When the reaction [C4H9O3P]H* + MoO2Cl2 → [C4H9O3P]MoOCl2(OH)* at a full inhibitor layer of butylphosphonic acid (bound by BuPO3H2 → PC4H10O3* + ½ H2; 5.4 per nm²), less one molecule per cell, on bare W(110) (1.48 nm² cell, gas at 10 Pa) is calculated with transition-state theory on r2SCAN+rVV10 (remark: not checked against measurements; from a constrained structure, not a true saddle; its electronic state is in doubt; the reference layer relaxed to a lower form; the top may be a constrained point on the way into the layer; with estimated vibrations), the log10 of the reaction probability at 400 °C is 0.0.